DFT results

The band of the antisymmetric Si-O stretch of O bonded to two Si (one mode per cell) at the reacting site before the step O-SiMe3* + AlMe3 → O-AlMe2* + SiMe4 (earlier: SiMe3(NMe2) binds at O-H and loses NMe2 as HNMe2) on (101)-oriented alpha-cristobalite SiO2 with 4.9 Q3 Si-OH surface sites per nm² (1.6 nm² per periodic cell) was studied in PBEsol, where its mean length of the bonds involved in the stretch equals 1.637 Å.